{"formula": "MgZn4SeTe4", "sg": "Imm2", "xc": "DFT-r2SCAN", "remark": "without LO-TO splitting", "ω_max(Γ) [1/cm]": 304}
{"formula": "W2TiSi2C5", "sg": "R3m", "case": "uniaxially strained by +1% along [0001]", "xc": "DFT-PBEsol", "remark": "without LO-TO splitting", "ω_max(Γ) [1/cm]": 769}
{"formula": "Ti2NiAu", "sg": "P4mm", "case": "+2.4% biaxial strain in the (100) plane, other dimensions held", "xc": "DFT-PBEsol", "remark": "without LO-TO splitting", "ω_max(Γ) [1/cm]": 278}
{"formula": "CdPb2Zn2Se5", "sg": "R3m", "xc": "DFT-r2SCAN", "remark": "without LO-TO splitting", "ω_max(Γ) [1/cm]": 205}
{"formula": "Y2AuCuGe2", "sg": "P3m1", "xc": "DFT-PBEsol", "remark": "without LO-TO splitting", "ω_max(Γ) [1/cm]": 218}
{"formula": "Ca4Zn3HgAs4", "sg": "P1", "xc": "MACE-MPA-0 (machine-learned potential)", "remark": "without LO-TO splitting", "ω_max(Γ) [1/cm]": 189}
{"formula": "AgGaSe2O8", "sg": "C2/m", "xc": "DFT-PBEsol", "remark": "without LO-TO splitting", "ω_max(Γ) [1/cm]": 915}
{"formula": "RbAgCaH4", "sg": "I4mm", "xc": "BLYP", "remark": "without LO-TO splitting", "ω_max(Γ) [1/cm]": 1488}
{"formula": "LiHS", "sg": "Ama2", "case": "in the LiHSe lattice", "xc": "PET-OMAD-S (machine-learned potential)", "remark": "doubtful: it relaxed to a cell whose proportions differ from the given one's by over 8%; without LO-TO splitting", "ω_max(Γ) [1/cm]": 2528}
{"formula": "LiLuNiSn", "sg": "F-43m", "case": "under biaxial strain of +2% in the (001) plane", "xc": "DFT-PBEsol", "remark": "without LO-TO splitting", "ω_max(Γ) [1/cm]": 376}
{"formula": "Ba2CrSbO6", "sg": "Fm-3m", "case": "under biaxial strain of -0.75% in the (111) plane", "xc": "DFT-PBEsol", "remark": "without LO-TO splitting", "ω_max(Γ) [1/cm]": 702}
{"formula": "ordered Ga0.4Al0.6P", "sg": "Cm", "xc": "DFT-PBEsol", "remark": "without LO-TO splitting", "ω_max(Γ) [1/cm]": 441}
{"formula": "t-HfO2", "case": "under biaxial strain of +1.5% in the (110) plane", "xc": "DFT-r2SCAN", "remark": "without LO-TO splitting", "ω_max(Γ) [1/cm]": 677, "observed": "unstrained HfO2 (monoclinic, P21/c): highest zone-centre phonon = 774 cm⁻¹ (highest Raman-active mode, Raman spectroscopy)"}
{"formula": "MgCa3O4", "sg": "P-43m", "case": "in the MgCd3O4 lattice", "xc": "DFT-HSE06", "remark": "without LO-TO splitting", "ω_max(Γ) [1/cm]": 522}
{"formula": "LuCuGa", "sg": "P6_3/mmc", "xc": "DFT-HSE06", "remark": "without LO-TO splitting", "ω_max(Γ) [1/cm]": 213}
{"formula": "Zr2TiRh", "sg": "P4/mmm", "xc": "DFT-PBEsol", "remark": "without LO-TO splitting", "ω_max(Γ) [1/cm]": 237}
{"formula": "Ni7Al", "sg": "I4/mmm", "xc": "PET-OMat-S (machine-learned potential)", "remark": "without LO-TO splitting", "ω_max(Γ) [1/cm]": 331}
{"formula": "K2H2Se", "sg": "C2/c", "case": "on the lattice of K2H2Te", "xc": "MACE-MPA-0 (machine-learned potential)", "remark": "without LO-TO splitting", "ω_max(Γ) [1/cm]": 4151}
{"formula": "Cu2SbNS8", "sg": "C2", "xc": "rVV10", "remark": "without LO-TO splitting", "ω_max(Γ) [1/cm]": 610}
{"formula": "BeZnSi2As4", "sg": "I-4", "xc": "PET-MAD-S 1.6 (machine-learned potential)", "remark": "without LO-TO splitting", "ω_max(Γ) [1/cm]": 516}
{"formula": "CaFe2Si2", "sg": "I4/mmm", "case": "+2% [100] uniaxial strain, lateral dimensions fixed", "xc": "DFT-r2SCAN", "remark": "without LO-TO splitting", "ω_max(Γ) [1/cm]": 358}
{"formula": "Ba2Ag2S2Se", "sg": "C2/m", "case": "(001) plane strained biaxially by +3%, remaining dimensions unchanged", "xc": "DFT-PBEsol", "remark": "without LO-TO splitting", "ω_max(Γ) [1/cm]": 218}
{"formula": "NaBrF2", "sg": "P63/mmc", "case": "at 4 GPa", "xc": "PET-OMAD-S (machine-learned potential)", "remark": "without LO-TO splitting", "ω_max(Γ) [1/cm]": 543}
{"formula": "WMo2O8", "sg": "P-3m1", "case": "under biaxial strain of +3% in the (0001) plane", "xc": "rVV10", "remark": "without LO-TO splitting", "ω_max(Γ) [1/cm]": 905}